Computed values

crystal & space group & expt. & functional & result \\
\hline
rhombohedral Au2AlSn & R-3m, No. 166 & - & r2SCAN meta-GGA & field gradient Vzz (Al) -2.00 ×10²¹ V/m²; field gradient's asymmetry (Al) 0.00; quadrupole coupling size (Al) 7.10 MHz; highest NQR line (Al) 2.13 MHz; field gradient Vzz (Sn) -9.28 ×10²¹ V/m²; field gradient's asymmetry (Sn) 0.00 \\
orthorhombic Ce2CoTiS5 & Cmc2_1, No. 36 & - & r2SCAN meta-GGA & energy above hull 26 meV/atom; cohesive energy 5.41 eV/atom; density 5.04 g/cm³ \\
orthorhombic Y2Ga4Al3 & Cmce, No. 64 & - & r2SCAN meta-GGA & volume 19.0 Å³ per atom \\
Mg3Pd7Si4 & C2/m & - & r2SCAN meta-GGA & states at the Fermi level 0.31 per eV per atom \\
tetragonal SrPd2GaAl & P4/nmm, No. 129 & - & r2SCAN meta-GGA & interband ε2 (0.5 eV) 125; interband ε2 (0.75 eV) 55; interband ε2 (1 eV) 32; interband ε2 (1.25 eV) 22; interband ε2 (1.5 eV) 17; interband ε2 (2 eV) 8.9 \\
triclinic Pd4Sb & P-1, No. 2 & - & r2SCAN meta-GGA & formation energy -0.35 eV per atom \\
trigonal YAlTeO6 & P-31c, No. 163 & - & r2SCAN shifted to the HSE06 gap & refractive index at 589 nm (across c) 1.86; refractive index at 589 nm (along c) 1.82 \\
monoclinic Na2LiNp3S6 & C2/m, No. 12 & - & r2SCAN meta-GGA & energy above hull 13 meV/atom; cohesive energy 4.79 eV/atom; density 5.66 g/cm³ \\
monoclinic K3SiTe3 & C2/m, No. 12 & - & r2SCAN+rVV10 & electron density of states mass 0.96 m_e; effective density of conduction states at 300 K 2.4e+19 per cm³; distance to the next conduction band 0.59 eV; hole mass 1.1 m_e; hole density of states mass 1.1 m_e; effective density of valence states at 300 K 3e+19 per cm³ \\
stannite copper zinc germanium sulfide & I-42m, No. 121 & band gap 2.25 eV (stannite, 300 K, direct) & HSE06 hybrid DFT & calculated least direct gap 1.64 eV; calculated band gap with spin-orbit coupling 1.62 eV \\
monoclinic PuTiBr6 & C2/m, No. 12 & - & r2SCAN+U+rVV10 & magnetic moment 0.75 μB per atom \\
tetragonal ZrFe4Ga8 & I4/mmm, No. 139 & - & HSE06 hybrid DFT & calculated band gap 0.00 eV \\